Computed values

Q: What does band alignment in G0W0 (on r2SCAN's bands) give for Mg2ZnO3(10-12) (space group P-3m1, No. 164)?
A: The EA (G0W0, most stable surface) is 0.86 eV.

Q: What does G₀W₀@r2SCAN, with the vacuum from r2SCAN give for a (110)-oriented surface of cadmium pyrovanadate (Cd2V2O7) (space group C2/m, No. 12)?
A: The EA (G0W0, most stable surface) is 3.90 eV and the ionisation energy of the most stable surface (G₀W₀) is 8.25 eV.

Q: What does G₀W₀@r2SCAN, with the vacuum from r2SCAN give for monazite-type neodymium(III) arsenate(011) (remark: 4f levels left out)?
A: The EA (G0W0, most stable surface) is 2.08 eV and the ionisation energy of the most stable surface (G₀W₀) is 9.24 eV.

Q: What does G₀W₀@r2SCAN, with the vacuum from r2SCAN give for CdSiN2(100) (space group Pna21, No. 33)?
A: The EA (G0W0, most stable surface) is 3.44 eV and the ionisation energy of the most stable surface (G₀W₀) is 6.46 eV.

Q: What does G₀W₀@r2SCAN, with the vacuum from r2SCAN give for a (100)-oriented surface of barium metasilicate (BaSiO3) (space group P21/c, No. 14) (remark: about 1.4 eV less on a face of like energy)?
A: The EA (G0W0, most stable surface) is 0.63 eV and the ionisation energy of the most stable surface (G₀W₀) is 8.27 eV.

Task: estimate the G₀W₀@r2SCAN, with the vacuum from r2SCAN result for a (001)-oriented surface of strontium yttrium oxide (SrY2O4) (space group Pnma, No. 62).
Answer: EA (G0W0, most stable surface) 0.82 eV and ionisation energy of the most stable surface (G₀W₀) 6.88 eV

Q: What does G₀W₀@r2SCAN, with the vacuum from r2SCAN give for the (001) surface of SrLa2O4 (space group Pnma)?
A: The EA (G0W0, most stable surface) is 1.15 eV and the ionisation energy of the most stable surface (G₀W₀) is 6.42 eV.

Task: estimate the G₀W₀@r2SCAN, with the vacuum from r2SCAN result for Mg5HgO6(10-1) (space group C2/m, No. 12).
Answer: EA (G0W0, most stable surface) 2.02 eV and ionisation energy of the most stable surface (G₀W₀) 5.95 eV

Task: estimate the G₀W₀@r2SCAN, with the vacuum from r2SCAN result for pyrochlore dysprosium stannate(110) (remark: 4f levels left out).
Answer: EA (G0W0, most stable surface) 2.56 eV and ionisation energy of the most stable surface (G₀W₀) 7.71 eV

Q: What does G₀W₀@r2SCAN, with the vacuum from r2SCAN give for the (010) surface of LaYO2(O2) (space group Cm) (remark: a learned potential puts a cut that couldn't be used 0.33 J/m² lower)?
A: The EA (G0W0, most stable surface) is -0.19 eV and the ionisation energy of the most stable surface (G₀W₀) is 5.96 eV.

Q: What does band alignment in G0W0 (on r2SCAN's bands) give for a (100)-oriented surface of hafnon (hafnium orthosilicate)?
A: The EA (G0W0, most stable surface) is 1.60 eV.

Task: estimate the G₀W₀@r2SCAN, with the vacuum from r2SCAN result for the (110) surface of ScGaN2 (space group Pmc21).
Answer: EA (G0W0, most stable surface) 1.86 eV and ionisation energy of the most stable surface (G₀W₀) 5.60 eV

Q: What does G₀W₀@r2SCAN, with the vacuum from r2SCAN give for Al2Ge2O7(11-1) (space group C2/c, No. 15)?
A: The EA (G0W0, most stable surface) is 2.97 eV and the ionisation energy of the most stable surface (G₀W₀) is 9.99 eV.

Q: What does G₀W₀@r2SCAN, with the vacuum from r2SCAN give for the (001) surface of scheelite-type BaMoO4 (space group I41/a)?
A: The EA (G0W0, most stable surface) is 1.88 eV and the ionisation energy of the most stable surface (G₀W₀) is 8.48 eV.

Q: What does G₀W₀@r2SCAN, with the vacuum from r2SCAN give for RaSiO3(001) (space group P212121, No. 19)?
A: The EA (G0W0, most stable surface) is 0.13 eV and the ionisation energy of the most stable surface (G₀W₀) is 7.05 eV.

Task: estimate the G₀W₀@r2SCAN, with the vacuum from r2SCAN result for the (100) surface of BiScO4 (space group P2/c) (remark: about 1.4 eV more on a face of like energy).
Answer: EA (G0W0, most stable surface) 3.85 eV and ionisation energy of the most stable surface (G₀W₀) 6.55 eV

Task: estimate the G₀W₀@r2SCAN, with the vacuum from r2SCAN result for a (011)-oriented surface of lead(II) arsenite (PbAs2O4) (space group P21/c, No. 14).
Answer: EA (G0W0, most stable surface) 2.04 eV and ionisation energy of the most stable surface (G₀W₀) 6.83 eV

Task: estimate the G₀W₀@r2SCAN, with the vacuum from r2SCAN result for the (011) surface of Dy3TaO7 (space group C2221) (remark: 4f levels left out).
Answer: EA (G0W0, most stable surface) 1.94 eV and ionisation energy of the most stable surface (G₀W₀) 7.67 eV

Q: What does G₀W₀@r2SCAN, with the vacuum from r2SCAN give for BaGeSi3O9(11-20) (space group P-6c2, No. 188)?
A: The EA (G0W0, most stable surface) is 3.01 eV and the ionisation energy of the most stable surface (G₀W₀) is 10.36 eV.

Task: estimate the G₀W₀@r2SCAN, with the vacuum from r2SCAN result for Y2ZrO5(001) (space group Pnma, No. 62).
Answer: EA (G0W0, most stable surface) 2.50 eV and ionisation energy of the most stable surface (G₀W₀) 7.71 eV

Task: estimate the band alignment in G0W0 (on r2SCAN's bands) result for alpha-zinc metaphosphate(110).
Answer: EA (G0W0, most stable surface) 1.59 eV